Calculated properties

We ran MACE-MPA-0 (machine-learned potential) on KYSiSe2S2 (space group P21) and found that its arithmetic mean of the Voigt and Reuss shear moduli is 12.03 GPa, its Hill-averaged Young's modulus is 30.71 GPa, its maximum phonon frequency at Γ (simulation cell) is 509.0 cm-1, its enthalpy of mixing ΔH_mix from the P21 end members KYSiS₄ and KYSiSe₄ is 0.900 meV atom⁻¹, its ν (Hill average) is 0.276 and its polycrystalline longitudinal elastic wave velocity v_l is 3.449 km s⁻¹.